[r2SCAN+U+rVV10] Fe2PbI8 (space group C2/m, no. 12): enthalpy of formation = -0.35 eV atom⁻¹
[r2SCAN meta-GGA] Al4AgCu8 (space group Pmm2, no. 25): enthalpy of formation = -0.11 eV atom⁻¹
[r2SCAN meta-GGA] NbW4Si10 (space group I4/mmm): enthalpy of formation = -0.34 eV atom⁻¹
[r2SCAN+U] InFeF6 (space group P-31c, no. 163): enthalpy of formation = -2.72 eV atom⁻¹
[r2SCAN meta-GGA] Pt4PdMnAs (space group P4/mmm, no. 123): enthalpy of formation = -0.44 eV atom⁻¹
[r2SCAN meta-GGA] PdPtCu6 (space group P4/mmm): enthalpy of formation = -0.13 eV atom⁻¹
[r2SCAN+rVV10] Fr2AsBr5 (space group I4mm, no. 107): enthalpy of formation = -1.27 eV atom⁻¹
[r2SCAN meta-GGA] RhCa2N2 (space group C2/m, no. 12): enthalpy of formation = -0.72 eV atom⁻¹
[r2SCAN meta-GGA] ZnRuMg2 (space group Imm2, no. 44): enthalpy of formation = -0.07 eV atom⁻¹
[r2SCAN+rVV10] Cd3Ba4Li2As6 (space group Cmcm, no. 63): enthalpy of formation = -1.03 eV atom⁻¹
[r2SCAN+rVV10] WAgCsS4 (space group P21/m, no. 11): enthalpy of formation = -0.78 eV atom⁻¹
[r2SCAN meta-GGA] RuMn2 (space group Fd-3m, no. 227): enthalpy of formation = 0.15 eV atom⁻¹
[r2SCAN meta-GGA] Cu8O11N (space group Fmm2, no. 42): enthalpy of formation = -0.61 eV atom⁻¹
[r2SCAN meta-GGA] RuIn3K3O8 (space group R-3m, no. 166): enthalpy of formation = -1.68 eV atom⁻¹
[r2SCAN+rVV10] PuTh2K3Se6 (space group C2/m, no. 12): enthalpy of formation = -1.82 eV atom⁻¹
[r2SCAN meta-GGA] BaSr3Pb2 (space group Pmc21): enthalpy of formation = -0.73 eV atom⁻¹
[r2SCAN+U] CuLuB5O10 (space group Ibam, no. 72): enthalpy of formation = -2.67 eV atom⁻¹
[r2SCAN+rVV10] Mn2Te3Se (space group Pm): enthalpy of formation = -0.47 eV atom⁻¹
[r2SCAN meta-GGA] Gd5Pd2O12 (space group C2/m): enthalpy of formation = -2.65 eV atom⁻¹
[r2SCAN meta-GGA] NpYLi2O6 (space group R-3, no. 148): enthalpy of formation = -2.87 eV atom⁻¹
[r2SCAN+rVV10] Fr2YbI4 (space group I4/mmm): enthalpy of formation = -1.74 eV atom⁻¹
[r2SCAN meta-GGA] Fe4NbTi5 (space group P4/mmm, no. 123): enthalpy of formation = -0.16 eV atom⁻¹
[r2SCAN+rVV10] ZnH2Cl2 (space group P42/mmc, no. 131): enthalpy of formation = -0.85 eV atom⁻¹
[r2SCAN meta-GGA] VMn4Zn10 (space group C2/m): enthalpy of formation = -0.11 eV atom⁻¹
[r2SCAN+rVV10] AcSrNaCl6 (space group P42nm, no. 102): enthalpy of formation = -2.66 eV atom⁻¹
[r2SCAN+rVV10] SnLiNa2Br6 (space group R3, no. 146): enthalpy of formation = -1.32 eV atom⁻¹
[r2SCAN meta-GGA] Pd3Mn2 (space group I4/mmm, no. 139): enthalpy of formation = -0.48 eV atom⁻¹
[r2SCAN+rVV10] ZrS2IBr (space group P-1): enthalpy of formation = -1.24 eV atom⁻¹
[r2SCAN meta-GGA] PbTl2Ca3 (space group Cmmm, no. 65): enthalpy of formation = -0.57 eV atom⁻¹
[r2SCAN meta-GGA] InNi2U2 (space group P4/mbm, no. 127): enthalpy of formation = -0.19 eV atom⁻¹
[r2SCAN meta-GGA] Ni9Nb2La (space group R-3m, no. 166): enthalpy of formation = -0.19 eV atom⁻¹
[r2SCAN+rVV10] Pd3SrBa7 (space group Cm, no. 8): enthalpy of formation = -0.34 eV atom⁻¹